Computed values

According to LDA, SnCdAg2Se2Te2 [C2] (remark: doubtful: it includes the strain energy of another functional's geometry) has a formation enthalpy of -0.17 eV per atom.
At the HSE12s level, Cd2AgCu3Si2O4Te4 [C2] shows a calculated band-gap energy of 1.61 eV.
According to PBEsol, SnCd6SSe6 [R3m] (remark: without LO-TO splitting) has a top zone-centre optical mode of 217 cm-1.
At the HSE12 level, HfSnTe4 [P-3m1] (at 4 GPa) shows a calculated band-gap energy of 0.00 eV.
At the HSE06 level, Cd2InSbO6 [R3] (+1.5% uniaxial strain along [0001]) shows a mean transverse strain ε_trans of -0.361 %.
At the HSEsol level, TlSbF6 [R-3] (constrained to the TlUF6 lattice) shows a calculated direct gap E_g,dir of 5.737 eV.
According to BEEF-vdW, MnCsOSe [P4/nmm] (remark: not the ground state) has a formation enthalpy of -0.50 eV per atom.
At the SevenNet-0+D3(BJ) (machine-learned potential) level, ordered Ga0.25Al0.75P [Pmm2] ((100)-plane biaxial strain: -1.5%) shows a cell volume per atom of 19.9 A^3/atom.
According to PET-OMat-S (machine-learned potential), In5Au2SnSb [Imm2] (remark: doubtful: it relaxed to a cell whose proportions differ from the given one's by over 8%; without LO-TO splitting) has a top zone-centre optical mode of 127 cm-1.
At the r²SCAN level, Mo2ZrO8 [C2/m] (-1.6% [001] uniaxial strain) shows a calculated direct gap E_g,dir of 3.462 eV.
At the mBEEF level, L12 Pt3Fe (+1.6% [111] uniaxial strain) (remark: not the ground state) shows a magnetic moment per atom of 1.11 μB/atom. In the lab, unstrained Pt3Fe (disordered fcc, Fm-3m) shows a saturation moment per atom of 1 μB (disordered by cold working, low temperature).
At the PET-OMAD-S (machine-learned potential) level, TaAlPb2O6 [P4/mmm] (P4/mmm atomic arrangement with 33% mixed pairs) shows a cell volume per atom of 12.2 A^3/atom.